Computed values

Calculations on SrAg4Al6 (P-6m2) with r²SCAN yield an ε_2^inter(3 eV) of 15 and an ε_2^inter(5 eV) of 3.2.

Calculations on V4Ru5Pd (P4/mmm, #123) with r²SCAN yield an ε_2^inter(3 eV) of 34 and an ε_2^inter(5 eV) of 11.

Calculations on Sr2Cu2In (Cmmm, #65) with r²SCAN yield an ε_2^inter(0.5 eV) of 65, an ε_2^inter(0.75 eV) of 30, an ε_2^inter(1 eV) of 20, an ε_2^inter(1.25 eV) of 14, an ε_2^inter(1.5 eV) of 14 and an ε_2^inter(2 eV) of 7.0.

Calculations on Sc3OsC3 (Cmcm, #63) with r²SCAN yield an ε_2^inter(3 eV) of 13 and an ε_2^inter(5 eV) of 8.1.